First-principles data

crystal	space group	system	theory	remark	result	measured
orthorhombic CdZn5Se3S3	#26	-	HSE06	-	atomic volume 22.3 Å³ per atom	-
tetragonal Ti4N5	#87	-	r2SCAN	-	E_form -1.73 eV/atom	-
monoclinic Sc17CO6N10	#12	-	PBEsol	-	incompressibility 203 GPa	-
trigonal LaScNb6O12	#162	-	r2SCANh	without LO-TO splitting	highest-frequency Γ mode without LO–TO splitting 723 cm-1	-
monoclinic BaSr2Y2Cu2PtO10	#8	-	r2SCAN+U	without scattering by spins	BTE-calculated LTC along the a axis at 300 K using r2SCAN+U 1.97 W m⁻¹ K⁻¹; κ_lat,b (300 K, BTE, r²SCAN+U) 2.58 W m⁻¹ K⁻¹; κ_L along c at 300 K (r2SCAN+U, phonon BTE) 2.47 W m⁻¹ K⁻¹; r2SCAN+U Boltzmann-transport lattice thermal conductivity κ_l along the highest-κ direction at 300 K 2.58 W m⁻¹ K⁻¹; average lattice thermal conductivity of the isotopically pure crystal at 300 K (BTE, r2SCAN+U) 2.29 W m⁻¹ K⁻¹	-
TlPbZrTaO6	Pmn21	-	HSE06	-	E_form -2.41 eV/atom	-
trigonal Rh3Zn2Al	#164	spin-orbit: if heavy	phonons alone in r2SCAN, at 300 K	-	phonon-limited electrical resistivity at 300 K (r2SCAN, including any spin-orbit correction) 3.66 μΩ-cm; conduction-electron mean free path at 300 K calculated with r2SCAN plus any correction for spin-orbit interaction 27.7 nm	-
CaSn(OH)2S2	P-3m1	-	HSE06	-	electron complexity factor (HSE06) 10.5; m_e* (HSE06, lightest direction) 0.36 m₀; assured HSE06 conduction-band complexity factor 10.5; assured HSE06 electron DOS effective mass 2.61 m₀; minimum vertical separation between the two lowest conduction bands near the CBM (HSE06, up to 5 eV) 3.28 eV; limited density-of-states mass m_d for electrons with the HSE06 hybrid functional 0.89 m₀	-
NaPbLaTe3	Imm2	temperature: 600, bands: hse06, carriers: holes, doping: 19	derived from AMSET without the carriers' screening of phonons (r2SCAN's bands fitted to HSE06's, with spin-orbit coupling), and from the phonons' Boltzmann equation (r2SCAN+rVV10)	-	maximum p-type thermoelectric figure of merit at 600 K (κ_L scaled from 300 K) 0.65	-
Ta3WN4	P-6m2	-	r2SCAN	-	D_calc 15.32 g cm⁻³; formation energy ΔE_cp relative to the most competing phases 96 meV/atom; atomisation energy per atom 7.42 eV/atom; density of states at the Fermi energy 0.37 per eV per atom	-
orthorhombic MgBe2Cl6	#60	-	HSE06	-	calculated energy band gap 6.64 eV	-
orthorhombic TlCuO2	#63	-	r2SCAN+U	-	E_form -0.65 eV/atom	-
tetragonal CsAl5S8	#119	-	r2SCAN	-	R(58.4 nm) from TDDFT 10.1 %; R(30.4 nm) from TDDFT 0.26 %; TDDFT absorption depth at 58.4 nm 18.1 nm; TDDFT absorption depth at 30.4 nm 262.4 nm	-
MgCd4Te5	I-4m2	-	r2SCAN+rVV10	-	incompressibility 42 GPa	-
BeSiSe3	Cmc21	no spin	r2SCAN+rVV10	-	D_calc 4.14 g cm⁻³; atomisation energy per atom 3.95 eV/atom	-
triclinic CuNbO3F	#2	-	r2SCAN+U	-	E_form -2.38 eV/atom	-
tetragonal Cu2AuTaTe4	#111	-	HSE06	-	calculated direct gap E_g^dir 2.12 eV	-
tetragonal Zn5BeSe4Br4	#111	-	G0W0 with spin-orbit coupling	-	calculated energy band gap 4.07 eV	-
La3Bi2Te	Immm	spin-orbit: if heavy	the Boltzmann equation for a metal (r2SCAN, scaled by Ziman's formula, with PBEsol's spin-orbit correction)	-	electrical resistivity due to phonon scattering at 77 K in the Ziman approximation, using r2SCAN with any correction for spin-orbit interaction 6.03 μΩ-cm	-
Ca2OCl2	P21/c	-	r2SCAN	-	D_calc 2.50 g cm⁻³; formation energy ΔE_cp relative to the most competing phases 31 meV/atom; atomisation energy per atom 4.84 eV/atom	-
ReMn2B	Cmcm	(170) surface	r2SCAN	-	work function Φ 4.43 eV	-
LiCdInP2	P-4m2	-	r2SCAN	-	G-modulus 38 GPa; modulus of elasticity 94 GPa	-
rhombohedral LiMgBr3	#148	-	r2SCAN+rVV10	-	D_calc 3.75 g cm⁻³; formation energy ΔE_cp relative to the most competing phases 23 meV/atom; atomisation energy per atom 3.28 eV/atom	-
orthorhombic RhSn	#62	(001) face	r2SCAN	-	surface formation energy 1.26 J/m^2	-
Li3SnGe2	Cmmm	-	rev-vdW-DF2	-	D_calc 4.53 g cm⁻³; formation energy ΔE_cp relative to the most competing phases 23 meV/atom; density of states at the Fermi energy 0.31 per eV per atom	-
LaThSbSiO4	Pbcm	-	r2SCAN	-	magnetization M 0.00 μB/atom	-
bromellite (BeO)	-	-	PBEsol	-	E_form -2.81 eV/atom	formation enthalpy -143.1 kcal/mol (298 K)
monoclinic Na2GeS3	#14	-	r2SCAN	-	vertical energy gap from the conduction band edge to the next band up 0.38 eV; closest approach in energy of the top valence band to the next lower band around the VBM 0.05 eV; hole effective mass in the lightest direction 0.47 m₀; largest principal effective mass of holes 4.21 m₀; splitting between the spin-up and spin-down valence band maxima 0.00 eV; energy separation between the highest and second-highest valence bands at the VBM k-point 0.29 eV	-
Li2ZrAlB8	P6/mmm	-	r2SCAN	-	incompressibility 128 GPa	-
Heusler LiAg2Sn	-	-	r2SCAN, from the Fermi surface	-	direction-averaged plasma frequency 7.19 eV	-
cubic Cs2Ni2Cr3O12	#198	temperature: 300	Boltzmann equation in PET-OMat, on a structure that the potential relaxed and DFT didn't	-	relative coherence contribution to the lattice thermal conductivity at 300 K (BTE, machine-learned potential) 42.53 %; four-phonon scattering rate normalized to the total rate for heat-carrying phonons at 300 K (BTE with MLP force constants) 10.4 %; phonon mean free path at which the normalized cumulative κ_L reaches 0.5 (BTE with an MLFF, T = 300 K) 26.1 nm; phonon thermal conductivity along a at 300 K from the BTE with MLIP force constants 1.01 W m⁻¹ K⁻¹; κ_L along b at 300 K (BTE, MLIP) 1.01 W m⁻¹ K⁻¹; c-axis lattice thermal conductivity at 300 K from the Boltzmann transport equation with a machine-learned potential 1.01 W m⁻¹ K⁻¹	-
Be2GaO2(BO3)	Imma	-	r2SCAN	-	E_form -2.54 eV/atom	-